one-shot HSE06 on r2SCAN+rVV10 orbitals and geometries predicts that a freestanding HfO$_2$ membrane with (001) faces and 6 cation layers, derived from the antipolar orthorhombic Pbca polymorph (indexed in a 10.0 × 5.2 × 5.0 Å basis, double-sided HF adsorption, 2 per side per 52 Å² cell) (remark: not checked against measurements; sensitive to the arrangement of H; the k-mesh can miss a band edge) has an electron affinity (from the bulk band edge, mean of both faces) of 2.95 eV. r2SCAN+rVV10//rev-vdW-DF2 predicts that the dissociation of adsorbed CH$_2$CHCH into adsorbed CHCHCH and H on the Co/Si-terminated CoSi$_2$(110) surface (remark: the same calculation in rev-vdW-DF2 missed its lab check) has an activation barrier from the adsorbed reactant of 0.87 eV.